TaTiW₂ (space group #216)
functional: rVV10
density of states within about 0.2 eV of the Fermi energy: 1.171 states/eV per atom
⟨vF⟩: 5.076 10⁵ m/s

Ba₂IrO₆Zn (space group #225), biaxially strained by -2% in the (001) plane
functional: DFT-r2SCAN
remark: not the ground state
cell volume per atom: 13.1 Å^3/atom

orthorhombic-II O₂Zr
functional: MACE-MPA-0 (machine-learned potential)
enthalpy of formation: -3.43 eV per atom
experimental value: O2Zr (phase not stated): formation enthalpy -1090 kJ/mol, or -3.78 eV/atom (298 K)

S₃Sb₆Se₂Te₄ (space group #8)
functional: rVV10
shortest Te nearest-neighbour distance: 3.008 Å
first-shell Te bond distance (max.): 3.223 Å

CNi₂ (space group #189)
functional: HISS
density of states within about 0.2 eV of the Fermi energy: 0.230 states/eV per atom

Br₃Co (space group #12)
functional: PBEsol+DMFT
theoretical Eg: 0.75 eV

MgSe₄Sn₃ (space group #65)
functional: DFT-HSE06
enthalpy of formation: -0.60 eV per atom

CdIn₂Mg₉ (space group #164)
functional: HISS
density of states within about 0.4 eV of the Fermi energy: 0.358 states/eV per atom

Na3In3SeS5 (space group P31m), at 0.5 GPa
functional: GW (G0W0@HSE06)
theoretical Eg: 3.28 eV

LaLuCu2O2Te2 (space group P4mm)
functional: DSH+SOC
theoretical Eg: 1.95 eV

AlCu₂Rh (space group #123)
functional: DFT-PBEsol
density of states within about 0.2 eV of the Fermi energy: 0.263 states/eV per atom
⟨vF⟩: 6.729 10⁵ m/s
modulus of rigidity (Hill average): 83.41 GPa
modulus of elasticity (Hill average): 217.6 GPa
elastic constant C11: 251.1 GPa
elastic constant C12: 174.7 GPa

Al₅AsP₂Sb₂ (space group #1)
functional: DFT-r2SCAN
remark: doubtful
average electron effective mass: 0.33 m0